DD-RSH-CAM, with the vacuum from r2SCAN run on Be3Te2Se (Cmc21), (100) surface finished: DD-RSH-CAM ionization energy (IE) of the lowest-energy facet = 5.93 eV, E_vac − E_CBM (DD-RSH-CAM) = 2.45 eV
DD-RSH-CAM, with the vacuum from r2SCAN+rVV10 run on monoclinic SnBaI₄ (No. 12), (100) facet finished: DD-RSH-CAM ionization energy (IE) of the lowest-energy facet = 6.59 eV, E_vac − E_CBM (DD-RSH-CAM) = 3.35 eV